Computed values

Task: estimate the DFT (PBE) result for tetragonal La2Co2Cd in P4/mbm, No. 127.
Answer: largest spin moment on one atom 0.810 μB

Task: estimate the DFT (r2SCAN) result for rhombohedral Hf2NbN2 in R3m, No. 160.
Answer: theoretical band gap 0.0 eV